Computed values

cubic In<sub>4</sub>SbN<sub>3</sub> (P-43m, #215) was studied in DFT (LDA), where its InSb–InN mixing energy (F-43m endmembers as reference) equals 326.0 meV/atom.
cubic In<sub>4</sub>Sb<sub>3</sub>N (P-43m, #215) was studied in PET-OMAD-S (machine-learned potential), where its InSb–InN mixing energy (F-43m endmembers as reference) equals 157.0 meV/atom.